DFT results

| Compound | Symmetry | Functional | Unit-cell parameter a [Å] | c-axis length [Å] |
|---|---|---|---|---|
| V4MoAl | P4/mmm | r2SCAN meta-GGA | 3.080 | 8.810 |